First-principles data

CCSD(T)//ωB97X-D3(BJ) predicts that the gas-phase dissociative ionization e⁻ + SiHMeCl2 → SiHMeCl + Cl⁺ + 2 e⁻ (remark: not checked against measurements) has a thermochemical onset at 0 K of 17.73 eV.
r2SCAN+rVV10 predicts that (Ca, Si)-codoped w-GaN with Ca on 16.7% and Si on 16.7% of cation sites (zero stress, one Ga32Ca8Si8N48 special quasirandom structure (SQS)) (remark: not checked against measurements) has an a-axis lattice constant of 3.233 angstrom and a c-axis lattice parameter of 5.205 angstrom.
r2SCAN on HSE06 geometries gives Zn_Si-Zn_Si in diamond cubic Si in No. 227 (charge -1, spin 1/2, about C2h symmetry, nucleus: Si with 4 Si at 2.34 to 2.36 Å, 3.8 Å from the atom with the most spin, mean of 4 alike) (remark: probably depends on the cell's size; the isotropic part lacks core polarization) a ²⁹Si isotropic hyperfine coupling constant of -4.97 MHz and an axial spin-dipolar term b of the ²⁹Si A-tensor (A∥ = a_iso + 2b) of -1.83 MHz.
rev-vdW-DF2 gives pyridine adsorbed on bare RuAl(110) (coverage 1.00 per nm², intact) (remark: the same calculation in r2SCAN+rVV10 missed its lab check) a binding energy to the surface (negative if bound) of -1.90 eV.
r2SCAN+rVV10 gives HfCl4 adsorbed on 4H-SiC(000-1), with one H on each top C atom (coverage 1.02 per nm², intact) a min. nonbonded d(Hf···H), Hf in adsorbate, H in surface of 3.20 angstrom and a largest Δr(Hf–Cl) upon adsorption of 0.003 angstrom.
r2SCAN predicts that Gd,Ce-codoped t-Hf0.5Zr0.5O2 (P42/nmc) with 12.5% Gd and 6.25% Ce on the cation sublattice and 3.12% of O sites vacant for charge compensation (zero stress, one Hf13Zr13Gd4Ce2O62 special quasirandom structure (SQS)) (remark: the same calculation in r2SCAN+rVV10 missed its lab check; the tetragonal cell is distorted, and is tetragonal only on average; nearer to cubic than to tetragonal) has a mean static dielectric constant at fixed strain of 29.4, a lowest principal static κ at fixed strain of 27.5, an intermediate principal value of the clamped static dielectric tensor of 28.7 and a maximum principal value of the clamped static dielectric tensor (constant strain) of 31.9.
HISS predicts that V_O + SH near the interface of a-SiO2 on a-InGaZnO4 (model no. 2) (depth in a-InGaZnO4 = 1.2 Å, relative to interface 1) (remark: one site in one model; the defect moves or rebonds away from this site; a nearby site is lower; a lower structure may be missing; the passivant doesn't stay bonded at the defect; includes a wider rearrangement of the stack; not checked against measurements) has an energy gain upon attaching a gas-phase SH radical (EF − E_VBM = 0 in amorphous InGaZnO4) of 0.62 eV and a binding energy EB w.r.t. an isolated SH radical (EF = (EC + EV)/2 in a-InGaZnO4, positive means bound) of 2.40 eV.
r2SCAN with HSE06 band edges predicts that vanadium (V, which isn't a vacancy) on Si's site in alpha-Si3N4 in P31c (on the 6c site with 4 N neighbours at a mean 1.74 Å) (remark: the carriers may be the host's own; a charge may not be stable; this method missed its lab check) has a lowest thermodynamically stable charge state of -2 e.
PBEsol ΔSCF on r2SCAN+rVV10 geometries predicts that a surface Hf atom (bonded to 7 O; 2.6 Å below the adsorbate-free surface's top heavy atom) beside intact adsorbed Zr(NMe2)4 on amorphous HfO2 with a surface OH density of 6.7 nm⁻² (coverage = 0.84/nm2) (remark: its lab check passed, but had no case like this; one small patch, and a learned potential made the glass; at best metastable, as a reacted form is lower; a bond of the surface opens; less sure for a transition metal in a compound) has a Hf 4f7/2 binding energy shift relative to the substrate peak of 0.50 eV.
PBE0-D3(BJ)//ωB97X-D3(BJ) gives the gas-phase dissociation ZrCl4(C2H4) → ZrCl3(C2H4) + Cl (remark: not checked against measurements) a bond dissociation energy at 0 K of 3.87 eV.
B2GP-PLYP-D3(BJ)//ωB97X-D3(BJ) predicts that dissociative electron ionisation of an isolated CoO molecule (products: Co, O⁺, 2 e⁻) (remark: not checked against measurements; the double hybrid and the other functionals disagree; spin-contaminated) has a thermochemical onset at 0 K of 17.01 eV.
HISS predicts that a germanium dangling bond back-bonded to three germanium atoms near the interface of HfO2 with Ge(001) (0.7 Å into the Ge from interface 2, the lower (001) face of Ge against HfO2, total charge +1, reaction: Ge-H + H in a bond of the channel → bare Ge + H2) (remark: one path at one site in one model; an end point may not be fully relaxed; may include a change elsewhere in the stack; more than one step, with one saddle converged; not checked against measurements) has a relative energy of the transition state (zero: isolated neutral dangling bond + gaseous H2 + hole at the top of the Ge valence band) of 0.82 eV.